## cubic HfS2 (Pa-3)
PBE+D3(BJ) results
energy relative to the octahedral (1T) structure: 242.6 meV/atom